{"formula": "(0001) hcp cadmium surface", "sg": "P6_3/mmc", "xc": "r²SCAN+rVV10", "work function [eV]": 4.0, "experiment": "Cd (A3, P63/mmc): work function = 4.1 eV"}
{"formula": "Mo4ZnB4", "sg": "P-4m2", "case": "(001) surface", "xc": "r²SCAN+rVV10", "work function [eV]": 3.6}
{"formula": "(100) LaAuSb2 surface", "sg": "P4/nmm", "xc": "r²SCAN+rVV10", "work function [eV]": 3.8}
{"formula": "(100) VW surface", "sg": "P4/nmm", "xc": "PBE", "work function [eV]": 4.0}
{"formula": "(110) CePa3 surface", "sg": "Pm-3m", "xc": "PBE", "work function [eV]": 3.3}
{"formula": "(010) BaNiSn surface", "sg": "Pnma", "case": "nonmagnetic calculation", "xc": "r²SCAN", "work function [eV]": 2.6}
{"formula": "(001) Y2ZrSb2 surface", "sg": "I4/mmm", "xc": "r²SCAN+rVV10", "work function [eV]": 4.0}
{"formula": "(0001) AlB2-type magnesium diboride surface", "xc": "PBE", "work function [eV]": 3.6}